MgNiFe₄O₈ [C2/m]
functional: r2SCAN+U
mean Bader charge (Mg): 1.75 e
mean Bader charge (Ni): 1.32 e
mean Bader charge (Fe): 1.87 e
mean Bader charge (O): -1.32 e

C₂₈H₂₈Br₂Cd₂N₄O₁₀ [P1̄]
functional: r2SCAN+rVV10
mean Bader charge (N): -1.32 e
mean Bader charge (H): 0.15 e
mean Bader charge (Cd): 1.38 e
mean Bader charge (C): 0.39 e
mean Bader charge (O): -1.26 e
mean Bader charge (Br): -0.11 e

La₃Pd₂Ge₇ [P2/m]
functional: r2SCAN
mean Bader charge (La): 1.51 e
mean Bader charge (Pd): -0.80 e
mean Bader charge (Ge): -0.42 e

CeRhGe [Pnma]
functional: r2SCAN
mean Bader charge (Ce): 1.32 e
mean Bader charge (Rh): -0.90 e
mean Bader charge (Ge): -0.42 e

Zr5TiIn3 [P63/mcm]
functional: r2SCAN
mean Bader charge (Zr): 0.81 e
mean Bader charge (Ti): 0.47 e
mean Bader charge (In): -1.51 e

CaZnSi [Pnma]
functional: r2SCAN
mean Bader charge (Ca): 1.35 e
mean Bader charge (Zn): -0.11 e
mean Bader charge (Si): -1.24 e

Sr5BiAs2 [I4/mcm]
functional: r2SCAN+rVV10
mean Bader charge (Sr): 1.30 e
mean Bader charge (Bi): -2.08 e
mean Bader charge (As): -2.03 e

ScVAs [Pnma]
functional: r2SCAN
mean Bader charge (Sc): 1.45 e
mean Bader charge (V): 0.40 e
mean Bader charge (As): -1.86 e

Mg₁₄MnZn [Amm2]
functional: r2SCAN
mean Bader charge (Mn): -3.39 e
mean Bader charge (Zn): -2.75 e

TiNi₂Pd₃ [Cmmm]
functional: r2SCAN
mean Bader charge (Ti): 1.56 e
mean Bader charge (Ni): 0.00 e
mean Bader charge (Pd): -0.52 e

Ni3Ge2S2 [R-3m]
functional: r2SCAN
mean Bader charge (Ni): 0.20 e
mean Bader charge (Ge): 0.39 e
mean Bader charge (S): -0.69 e

Ca₃Mg₃Zn₂ [P6̄2m]
functional: r2SCAN
mean Bader charge (Ca): 1.29 e
mean Bader charge (Mg): 0.14 e
mean Bader charge (Zn): -2.13 e

PrNiIn [P6̄2m]
functional: r2SCAN
mean Bader charge (Pr): 1.33 e
mean Bader charge (Ni): -0.98 e
mean Bader charge (In): -0.36 e

MgV₃Ru₄ [P4/mmm]
functional: r2SCAN
mean Bader charge (Mg): 1.57 e
mean Bader charge (V): 1.15 e
mean Bader charge (Ru): -1.25 e

Ca₃Zn₂Ga [P4/mmm]
functional: r2SCAN
mean Bader charge (Ca): 1.29 e
mean Bader charge (Zn): -1.25 e
mean Bader charge (Ga): -1.39 e

K₂CuCoF₆ [P4/mmm]
functional: r2SCAN+U
mean Bader charge (K): 0.90 e
mean Bader charge (Cu): 1.38 e
mean Bader charge (Co): 1.56 e
mean Bader charge (F): -0.79 e

RbEu₂F₇ [Cmmm]
functional: r2SCAN
mean Bader charge (Rb): 0.93 e
mean Bader charge (Eu): 2.32 e
mean Bader charge (F): -0.80 e

ScAlGe [Pnma]
functional: r2SCAN
mean Bader charge (Sc): 1.41 e
mean Bader charge (Al): 1.05 e
mean Bader charge (Ge): -2.45 e

HoAgTe2 [P-421m]
functional: r2SCAN+rVV10
mean Bader charge (Ag): 0.12 e
mean Bader charge (Ho): 1.78 e
mean Bader charge (Te): -0.95 e

Sr₆Zn₅Ga [Cmmm]
functional: r2SCAN
mean Bader charge (Sr): 1.24 e
mean Bader charge (Zn): -1.19 e
mean Bader charge (Ga): -1.51 e

AgScNpSe₄ [Imma]
functional: r2SCAN+rVV10
mean Bader charge (Ag): 0.40 e
mean Bader charge (Sc): 1.80 e
mean Bader charge (Np): 1.91 e
mean Bader charge (Se): -1.03 e

Ta2PtAl3 [R-3m]
functional: r2SCAN
mean Bader charge (Ta): 0.46 e
mean Bader charge (Pt): -4.59 e
mean Bader charge (Al): 1.23 e

Nb₄In₂CN [P3̄m1]
functional: r2SCAN
mean Bader charge (Nb): 1.18 e
mean Bader charge (In): -0.52 e
mean Bader charge (C): -1.89 e
mean Bader charge (N): -1.77 e

CsRb₂PuBr₆ [P2₁/c]
functional: r2SCAN+U
mean Bader charge (Cs): 0.86 e
mean Bader charge (Rb): 0.87 e
mean Bader charge (Pu): 1.96 e
mean Bader charge (Br): -0.76 e